{"formula": "KIrSe2", "sg": "R-3m", "xc": "DFT-HSE06", "theoretical VBM–CBM gap [eV]": 1.96}
{"formula": "cubic MgZrF6", "case": "Bi-for-Zr substitution, site fraction 1/4", "xc": "DFT-r2SCAN", "substitution energy E_sub [eV]": 9.75}
{"formula": "Y4ON", "sg": "F222, No. 22", "xc": "r2SCAN+rVV10", "DOS near EF (about ±0.4 eV) [states/eV per atom]": 0.682}
{"formula": "ordered HgSe0.5Te0.5(110) surface", "sg": "Pmn2_1, No. 31", "case": "8.0-Å-thick slab", "xc": "optB88-vdW", "remark": "doubtful: it includes the strain energy of another functional's geometry", "surface energy [J/m²]": 0.48}